Crystal	System	Theory	Remark	Result
polar orthorhombic (Pca21) HfO₂ with La on 6.25% of the cation sites and compensating vacancies on 1.56% of the O sites	zero stress, single Hf₃₀La₂O₆₃ SQS, homogeneous polarization switching via Pbcm, O ions crossing the cation planes	GGA-PBEsol	not checked against measurements	switching barrier 153.2 meV per formula unit; energy of the reversed state relative to the start, with the dopants left in place 5.3 meV per formula unit; spontaneous polarization (half the charge switched along c) 66.5 μC/cm²
scandium-doped wurtzite AlN (33.3% of cation sites)	fully relaxed, one Al₃₂Sc₁₆N₄₈ SQS, lowest unconstrained polarization switching pathway found for 48 f.u.	r²SCAN	not checked against measurements	switching barrier 58.1 meV per formula unit